| Crystal | Case | Functional | Remark | Transition level above valence band of GaN (+1/0) [eV] |
|---|---|---|---|---|
| Ga-site vacancy with 3 H atoms added, near the interface of Al2O3 on (0001) GaN | d = 3.4 Å into GaN, interface 1: Ga-polar GaN(0001)/Al2O3 | hybrid DFT (HSE06) | one site in one model; a metastable level; includes a wider rearrangement of the stack; this method missed its lab check | 0.32 |